First-principles data

We ran harmonic transition-state theory on rev-vdW-DF2 on the dissociation of adsorbed CH3CH2I into CH3CHI* and H* on Ru(0001) bearing 1.3 2,4-dimethylpentadienyl per nm² (1.59 nm² cell, dmpd: 2,4-dimethylpentadienyl) (remark: this method missed its lab check on clean surfaces' barriers; only an estimate, as no saddle converged; further bonds break past the saddle) and found that its lg(k_fwd/s⁻¹) at 200 °C is 4.2, its lg(k_fwd/s⁻¹) at 300 °C is 5.7, its lg(k_fwd/s⁻¹) at 400 °C is 6.8 and its log10 of the reverse rate constant in s⁻¹ at 300 °C, per site at unit coverages is 5.3.
We ran CCSD(T)//ωB97X-D3(BJ) on the protolytic elimination of HF from SiF4 + HBr to form SiBrF3 in the gas phase (remark: the same calculation in ωB97M-V missed its lab check on activation energies; its basis overbinds saddles with such heavy atoms, so the barrier is probably too low) and found that its enthalpy of activation at 298 K (singlet pathway, from separated reactants) is 176.7 kJ/mol.
We ran B3LYP-D4/C-PCM on the wet-etch step in which H3PO4 in water breaks the Hf-O bond of the HfO2 cluster model Hf(OH)3-OHf(OH)3 (microsolvated by 2 extra waters, 1 mol/L etchant, metal binds the entering ligand first) (remark: this method missed its lab check; the metal has fewer neighbors than in many solids, so may react far more easily than its film; the metal may hold too few waters; ωB97M-V's barriers on metals are below measured ones; forms with a further bridge, which can be much lower, were left out) and found that its increase in Gibbs energy at 25 °C across the pair of points setting the barrier in ωB97M-V is 46.8 kJ/mol.
When the elementary step cyclo[CH2CH2CH2CH2CH2CH2]* → cyclo[CH2CH2CH2CH2CH2CH]* + H* on tetragonal MoSi2(110) with mixed Mo/Si termination is calculated with r²SCAN+rVV10//rev-vdW-DF2 (remark: the same calculation in rev-vdW-DF2 missed its lab check), the ETS − EIS, with the adsorbed reactant as initial state is 1.14 eV and the Ea,app (from the gas-phase reactant) is 0.42 eV.
We ran r²SCAN+rVV10 on the band of the bend of CH bonded to two C and Ru (mixed with the twist of CH2 bonded to two C; C-C stretch of CH bonded to two C and Ru; the 3rd highest in wavenumber of 6 such; 5 modes per cell) at the reacting site after the step Ru(EtCp)2 → C14H17Ru* + H* (Ru(EtCp)2 dissociates at a C-H bond of an ethyl's CH3) on p(2×2)-O on Ir(111) at a quarter monolayer in fcc hollows (1.0 nm² supercell) (remark: not checked against measurements; the product may have lower forms) and found that its IR band intensity per simulation cell (electric field along the surface normal) is 0.7 km/mol.
We ran LAK on r²SCAN geometries on an H atom (of a hydroxyl; nearest O at 0.976 and 1.87 Å; its O has Ga at 1.87 Å (which has 4 O), Zn at 2.03 Å (4 O)) at interstitial H (charge -1; as a hydroxyl; nearest metals Ga at 2.3 Å, Zn at 2.4 Å, Ga at 2.6 Å, Ga at 2.7 Å and Zn at 2.8 Å) in amorphous GaZnO_x (Ga/Zn = 1/2) (remark: such values missed their lab check, which had only other elements; a learned potential made the glass; it may ionize in a larger cell; metals trap two of the electrons, and in HSE06 such forms are almost never as stable as charge +1) and found that its nuclear quadrupole coupling constant C_Q of ²H is 0.257 MHz and its quadrupolar asymmetry parameter ηQ is 0.12.
When a substitutional Ag impurity at the Al site (AgAl) in Al7BN8 [Cm] (at the 4b lattice site of an ordered alloy, with 4 nitrogen neighbours averaging 1.90 Å from the site, grown to favour this defect most, with silver at a chemical potential of 0 eV and aluminum at -2.23 eV, taking the pure elements as zero) is calculated with r²SCAN with HSE06 band edges (remark: the host itself is unstable; the chemical potentials are unsure; an unsure finite-size correction; not checked against measurements), the formation energy (charge +4, Fermi level at VBM) is 3.48 eV, the formation energy (charge +3, Fermi level at VBM) is 2.84 eV and the formation energy (charge -4, Fermi level at VBM) is 20.72 eV.
When the aqueous conversion of [Zr(C7H5O3)(OH)3(H2O)2] (distorted octahedral, singlet, ligand bound by 1 carboxyl O, protonated at phenolic O) to [Zr(C7H4O3)(OH)2(H2O)2] (octahedral, singlet, ligand bound by 1 carboxyl O and 1 phenolic O) (balanced by liquid water; ligand, in any protonation state: salicylate) is calculated with r²SCAN-D4/SMD//B3LYP-D4 with no outer waters (remark: not checked against measurements), the standard Gibbs energy difference (products − reactants) at 25 °C is 1.7 kJ/mol.
When Mg on Sn's site in rutile SnO2 [P42/mnm] (net spin 2 μB at charge 0 and 1 μB at charge -1) is calculated with HISS, the mass-weighted displacement ΔQ between charge states 0 and -1 is 3.24 amu^½ Å and the maximum ionic displacement between the 0 and -1 charge states is 0.19 angstrom.
When an O atom (bonded to 2 Ga and 1 Zn; 3.18 Å from the defect) at an O vacancy holding one H (charge +1; as H on metal; the missing O was bonded to 1 Ga and 2 Zn; nearest metals Zn at 2.0 Å, Ga at 2.1 Å, Zn at 2.3 Å, Ga at 2.9 Å and Ga at 3.2 Å) in amorphous Ga-Zn oxide (Ga:Zn = 1:1) is calculated with LAK on r²SCAN geometries (remark: such values missed their lab check; a learned potential made the glass), the ¹⁷O C_Q is -3.47 MHz.
We ran r²SCAN+rVV10 on one H2O molecule in amorphous Nb2O5 (at one cell's lowest site, centred 2.37 Å from the nearest atom of the undisturbed glass, closest contact H to O 1.82 Å) (remark: not checked against measurements; a learned potential made the glass; for the intact gas, which may also react with the glass) and found that its gas insertion energy E_ins (w.r.t. the free gas, negative for binding) is -0.93 eV and its ΔZPE of dissolution is 0.12 eV.
We ran r²SCAN+rVV10 on the etch step Cl2(g) → Cl (held as an anion, near the surface but with no covalent bond to it) + Cl (on its neighbour Si and a further Ge), with the surface's Si-Ge parted (the first reaction of Cl2 near the Si-Si back bond of (*Ge)(*Si)SiCl2; once the site has reacted with 1 Cl2) on Si0.5Ge0.5(100)-(2×1), with one Cl on each dimer atom (1.22 nm² cell) (remark: includes the strain of a crowded layer; one random arrangement of the alloy) and found that its Cl···Cl separation in the transition state, a bond that is broken is 2.13 angstrom and its lower bound on the imaginary-mode wavenumber of the transition state is 73 cm⁻¹.
We ran DFT-r2SCAN on Ag migration by the vacancy mechanism in ZrC [Fm-3m] (on Zr's site, paired with a vacancy of Zr) and found that its silver Bader net charge in the minimum-energy state is 0.05 e, its magnetic moment of Ag in the lowest-energy state is 0 Bohr magnetons, its ΔV_rel (ground state) is -1.4 Å^3 and its shortest Ag–C interatomic distance in the most stable configuration is 2.37 angstrom.
We ran DFT-HSE06 on a substitutional La impurity at the Ca site adjacent to a substitutional O impurity at the F site (LaCa–OF) in cubic CaF2 (ground-state configuration in each charge state) (remark: not checked against measurements) and found that its change in defect formation energy at -1.5% volumetric strain under hydrostatic deformation, charge state 0 is 83 meV, its change in defect formation energy at +1.5% volumetric strain under hydrostatic deformation, charge state 0 is -79 meV, its formation energy shift for q = 0 under -2% in-plane biaxial strain on (001), energetically preferred orientation is 171 meV, its formation energy shift for q = 0 under +2% in-plane biaxial strain on (001), energetically preferred orientation is -148 meV, its change in defect formation energy at -1% strain under uniaxial stress along [110] for charge state 0, most favorable orientation is 22 meV and its change in defect formation energy at +1% strain under uniaxial stress along [110] for charge state 0, most favorable orientation is -20 meV.
We ran DFT-r2SCAN on an H on metal at an O vacancy holding one H (charge +1) in amorphous InGaO_x (In/Ga = 1/5) (remark: such values missed their lab check, which had only other elements; a learned potential made the glass; some sites aren't minima in HSE06; some sites include a lasting rearrangement of the glass) and found that its average of abs(C_Q) for hydrogen-2 over the 6 sites where it is bound to 1 In and 1 Ga is 0.071 MHz.
We ran HSE06 on r²SCAN geometries on an In atom (bonded to 5 O; 2.61 Å from the defect) at interstitial H (charge +1; as a hydroxyl; nearest metals Zn at 2.2 Å, In at 2.5 Å, Zn at 2.5 Å, In at 2.5 Å and In at 2.6 Å) in amorphous In-Ga-Zn oxide (In:Ga:Zn = 5:1:6) (remark: such values missed their lab check, which had only other elements; a learned potential made the glass; the sign means little, as η is near 1) and found that its ¹¹⁵In NMR quadrupolar coupling parameter C_Q is -190 MHz.